With DFT-LDA, we obtain for a neutral gallium-on-indium antisite (site 1 of 3) in ordered In0.375Ga0.125Al0.5P (P3m1, #156) (48-atom supercell, elemental reference states) (remark: doubtful: it includes the strain energy of another functional's geometry) a formation energy of -0.41 eV.
Calculations on a neutral vacant aluminum site (site 2 of 6) in Al3N2P (Cm, #8) (36-atom supercell, elemental reference states) with r2SCAN+rVV10 (remark: doubtful: it includes the strain energy of another functional's geometry) yield a formation energy of 4.88 eV.
With optB86b-vdW, we obtain for a neutral tin-on-cobalt antisite (9-fold site) in HfCoSn (P-62c, #190) (36-atom supercell, elemental reference states) (remark: doubtful: it includes the strain energy of another functional's geometry) a formation energy of 4.04 eV.
Calculations on neutral interstitial carbon in Ta2Pt9Al (P4/mmm, #123) (24-atom supercell, elemental reference states) with r2SCAN meta-GGA yield a formation energy of 2.44 eV.